F1 O5 V3 (P2/m) by r2SCAN+U => mean electron mass 3.50 m_e
marcasite LiO2 (Pnnm) by r2SCAN meta-GGA => mean electron mass 3.30 m_e
O5 S1 Ti1 (C2/c) by r2SCAN meta-GGA => mean electron mass 3.90 m_e
Tl3PbMn2Cl9 (P-3m1) by r2SCAN+U+rVV10 => mean electron mass 0.87 m_e
Eu3V2O8 (C2) by r2SCAN meta-GGA => mean electron mass 3.90 m_e
Cs2KInBi2 (Ibam) by r2SCAN+rVV10 => mean electron mass 0.13 m_e
Cu1 Fe1 Li2 O4 (P2/m) by r2SCAN+U => mean electron mass 1.60 m_e
Ba1 K2 Te4 U1 (P2/m) by r2SCAN+rVV10 => mean electron mass 6.30 m_e
Ho2 O11 Te4 (C2/c) by r2SCAN meta-GGA => mean electron mass 2.30 m_e
Ag1 F8 Na2 Tc1 (Cmmm) by r2SCAN meta-GGA => mean electron mass 4.10 m_e
C₁₃H₁₈Cl₂FeN₄O (P1) by r2SCAN+rVV10 => mean electron mass 39.00 m_e
K3 Mg2 Se6 U1 (C2/m) by r2SCAN+rVV10 => mean electron mass 7.90 m_e